| crystal | system | method | remark | result |
|---|---|---|---|---|
| Si(100)(2×1) with 0.5 ML OH and 0.5 ML H paired on each dimer, with OH confined to one side of the row | Al atom (bonded to C and 2 Cl, and to O of the surface) of intact adsorbed AlMeCl2, adsorbate coverage of 0.85 per nm² | HSE06 ΔSCF on r2SCAN+rVV10 geometries | not checked against measurements; the surface is metastable, as it has a lower form | core-level Al 2p3/2 binding-energy shift (relative to Al bonded to C and 2 Cl in gaseous AlMeCl2) -2.71 eV |
| Si0.5Ge0.5(100)-(2×1), with one Cl on each dimer atom | Al atom (in C4H10AlO; bonded to O and C, and to Cl of the surface) of reacted AlMe2(OiPr) (split into C4H10AlClO (with Cl from the slab, with no bond to the surface) and CH3 (on Ge)), coverage 0.82 per nm² | PBEsol ΔSCF on r2SCAN+rVV10 geometries | not checked against measurements; one random arrangement of the alloy; other products may be lower | Al 2p3/2 XPS chemical shift with respect to Al bound to O and 2 C in gas-phase dimethylaluminium isopropoxide 0.09 eV |
| bare α-Al2O3(0001) | surface Al atom (bonded to 3 O, and to O of the adsorbate; 0.5 Å above the adsorbate-free surface's top heavy atom) beside intact adsorbed HCHO, coverage 0.73 per nm² | HSE06 ΔSCF on r2SCAN+rVV10 geometries | - | aluminum 2p3/2 core-electron binding energy shift (ΔCEBE) from the same level in the substrate -0.14 eV |
| Si-terminated bare CoSi2(111) surface (outermost trilayer Si-Co-Si) | Al atom (bonded to C and 2 Cl, and to Co of the surface) of intact adsorbed AlMeCl2, adsorbate coverage of 0.91 per nm² | RPBE ΔSCF on r2SCAN+rVV10 geometries | not checked against measurements; at best metastable, as a reacted form is lower | core-level Al 2p3/2 binding-energy shift (relative to Al bonded to C and 2 Cl in gaseous AlMeCl2, after adding the adsorbate-free surface's work function) -2.83 eV |
| bare Mo(110) | Al atom (bonded to 3 H and N, and to 3 Mo of the surface) of intact adsorbed AlH3(NMe3), coverage 0.89 per nm² | r2SCAN ΔSCF on r2SCAN+rVV10 geometries | not checked against measurements; at best metastable, as a reacted form is lower | core-level Al 2p3/2 binding-energy shift (relative to Al bonded to 3 H and N in gaseous AlH3(NMe3), after adding the adsorbate-free surface's work function) -0.64 eV; initial-state part of the Al 2p3/2 shift (relative to Al bonded to 3 H and N in gaseous AlH3(NMe3), after adding the adsorbate-free surface's work function) 2.34 eV; final-state (screening) part of the Al 2p3/2 shift (relative to Al bonded to 3 H and N in gaseous AlH3(NMe3), after adding the adsorbate-free surface's work function) -2.98 eV |
| Ge(100)(2×1) with 0.5 ML SH and 0.5 ML H paired on each dimer, with SH confined to one side of the row | Al atom (in C2H6Al; bonded to 2 C, and to 2 S of the surface) of the adsorbed product of the step S-H* + AlMe3 → S-AlMe2* + CH4, adsorbate coverage of 0.78 per nm² | PBEsol ΔSCF on r2SCAN+rVV10 geometries | not checked against measurements; the product may have lower forms | aluminum 2p3/2 core-electron binding energy shift (ΔCEBE) from Al bonded to 3 C in an isolated Al(CH₃)₃ molecule -1.62 eV |
| bare Ir(111) slab | Al atom (bonded to 3 N, and to Ir of the surface) of intact adsorbed Al(NMe2)3, adsorbate coverage of 0.98 per nm² | RPBE ΔSCF on r2SCAN+rVV10 geometries | not checked against measurements | core-level Al 2p3/2 binding-energy shift (relative to Al bonded to 3 N in gaseous Al(NMe2)3, after adding the adsorbate-free surface's work function) -0.73 eV |
| clean AlN(10-10) | surface Al atom (bonded to 3 N, and to F of the adsorbate; 0.1 Å above the adsorbate-free surface's top heavy atom; one of 2 alike) beside intact adsorbed BF3, adsorbate coverage of 1.08 per nm² | PBEsol ΔSCF on r2SCAN+rVV10 geometries | its lab check passed, but had no case like this; at best metastable, as a reacted form is lower; a bond of the surface opens | aluminum 2p3/2 core-electron binding energy shift (ΔCEBE) from the same level in the substrate 0.70 eV |